Simulation summary

| crystal | space group | system | method | remark | surface energy γ [J/m^2] |
|---|---|---|---|---|---|
| beta-NaFeO2-type magnesium silicon nitride(010) surface | - | 16.2 Å film | LAK | doubtful: it includes the strain energy of another functional's geometry | 2.09 |
| tetragonal ZnZrHf(110) surface | I4mm, No. 107 | 9.1 Å film | PBE | doubtful: it includes the strain energy of another functional's geometry | 1.71 |
| InN | F-43m | (110) surface, 3.6 Å film | PET-OMat-S (machine-learned potential) | - | 1.07 |
| cubic magnesium plumbide(110) surface | Fm-3m, No. 225 | 9.8 Å film | r2SCAN | doubtful: it includes the strain energy of another functional's geometry | 0.59 |
| hexagonal CuRu3(11-20) surface | P-6m2, No. 187 | 8.1 Å film | PET-OMAD-S (machine-learned potential) | - | 3.07 |
| cubic magnesium fluoride(001) surface | Pa-3, No. 205 | 7.5 Å film | PBEsol | doubtful: it includes the strain energy of another functional's geometry | 0.85 |
| matlockite-type barium hydride chloride(100) surface | - | 6.5 Å film | MACE-MPA-0 (machine-learned potential) | - | 0.48 |
| tetragonal ordered Hf0.5Zr0.5O2(110) surface | I4_1/a, No. 88 | 3.6 Å film | LDA | doubtful: it includes the strain energy of another functional's geometry | 1.27 |
| tetragonal thorium oxyselenide(100) surface | P4/nmm, No. 129 | 10.0 Å film | r2SCAN | - | 1.14 |
| SiGe2N4 | P21/m | (010) surface, 6.0 Å film | SevenNet-0 (machine-learned potential) | - | 2.02 |
| pyrite-type PtSb2 | Pa-3 | (001) surface, 13.1 Å film | PBE | - | 0.70 |
| Al4P2AsSb | R3m | (11-20) surface, 4.1 Å film | PBE | - | 0.52 |